| Compound | Space group | Functional | Result |
|---|---|---|---|
| monoclinic Rb2Ca2UO6 | No. 12 | DFT-r2SCAN | principal component of the electric field gradient at the rubidium site -9.07 ×10²¹ V/m²; asymmetry parameter of the electric field gradient at Rb 0.29; Rb NQCC (absolute value) 29.3 MHz; highest Rb NQR frequency 14.8 MHz; principal component of the electric field gradient at the calcium site 3.44 ×10²¹ V/m²; asymmetry parameter of the electric field gradient at Ca 0.10 |
| LiBaZr2F11 | I4/m | DFT-r2SCAN | electron occupation of the 5p subshell per barium atom 6.0; occupied Ba 5p band center relative to the valence band maximum -8.33 eV; electron occupation of the 4d subshell per zirconium atom 1.5; occupied Zr 4d band center relative to the valence band maximum -2.89 eV; electron occupation of the 2p subshell per fluorine atom 5.6; occupied F 2p band center relative to the valence band maximum -1.52 eV |
| Ga2ThBr6 | Pnnm | r2SCAN+rVV10 shifted to the HSE06 gap | a-axis refractive index at 589 nm 2.05; refractive index along the b axis at 589 nm 2.16; RI at 589 nm (along c) 2.11 |
| ScMgGa2 | P4/mmm | DFT-r2SCAN | interband part of Im ε(ω) at a photon energy of 3 eV 12; interband part of Im ε(ω) at a photon energy of 5 eV 11 |